DFT results

* NiSO, sheet: DFT-LDA (remark: doubtful: it includes the strain energy of another functional's geometry) energy of formation -0.5 eV per atom
* cubic STO (space group #221): GGA-PBEsol calculated band gap 1.9 eV [experimental value: band gap 3.25 eV (cubic perovskite)]